First-principles data

formula; space group; system; theory; remark; result; lab value
Mg3MoN4; Pmn2_1; holes in the valence band; HSE06 + SOC; -; "(S²σ/τ)_max at T = 300 K 19 ×10¹⁰ W/(m K² s); (S²σ/τ)_max at T = 600 K 35 ×10¹⁰ W/(m K² s); (S²σ/τ)_max at T = 900 K 41 ×10¹⁰ W/(m K² s)"; -
CuAu-ordered InAlAs2; P-4m2; at 300 K; r2SCAN+rVV10; -; "phonon frequency below which 50% of the heat is carried 50 cm⁻¹; phonon frequency below which 90% of the heat is carried 107 cm⁻¹"; -
suolunite (Ca2Si2O5(OH)2·H2O); -; evaluated at temperature T = 300 K; r²SCAN; -; "a-axis lattice thermal conductivity of a single 100 nm grain 1.5 W m-1 K-1; κL along b in a single 100 nm grain 1.4 W m-1 K-1; single-grain lattice thermal conductivity κl (c axis, 100 nm grain) 1.5 W m-1 K-1"; -
K2LiVO4; C2/m; holes in the valence band; HSE06 + SOC; The holes are so heavy that they may hop rather than move in bands, which the calculation assumes; "thermopower at 600 K for a doping level of 1e+18 cm⁻³ 857 μV/K; thermopower at 600 K for a doping level of 1e+19 cm⁻³ 658 μV/K; thermopower at 600 K for a doping level of 1e+20 cm⁻³ 461 μV/K; thermopower at 600 K for a doping level of 1e+21 cm⁻³ 268 μV/K"; -
BaPb2BrF5; P4/nmm; -; r²SCAN; -; specific heat at constant volume at 298 K 0.288 J g⁻¹ K⁻¹; -
B-type Sc2O3; C2/m; -; r²SCAN; -; "frequency of the strongest Raman-active phonon 199 cm⁻¹; area percentage of the strongest Raman peak 13; Raman scattering efficiency S of the strongest mode 88 ×10⁻⁹ per cm per sr; combined scattering efficiency of all Raman-active modes 690 ×10⁻⁹ per cm per sr; average ion-clamped dielectric constant 4.63"; Sc2O3 (Ia-3): electronic permittivity 3.96 (square of refractive index)
CrTiO3; P1; -; r2SCAN+U and HSE06; signs depend on the cell's orientation; "piezoelectric stress coefficient e11 -0.66 C m⁻²; piezoelectric stress coefficient e12 -0.41 C m⁻²; piezoelectric stress coefficient e13 0.08 C m⁻²; piezoelectric stress coefficient e14 -0.64 C m⁻²; piezoelectric stress coefficient e15 0.05 C m⁻²; piezoelectric stress coefficient e16 -0.06 C m⁻²"; -
SrAu2Te2; P-3m1; evaluated at temperature T = 300 K; r2SCAN+rVV10; "metallic, and in good metals electrons carry most of the heat; the lattice part leaves out scattering by electrons, so may be too high"; "lattice thermal conductivity (κl) along [100] 0.92 W m-1 K-1; lattice contribution to the b-axis thermal conductivity 0.92 W m-1 K-1"; -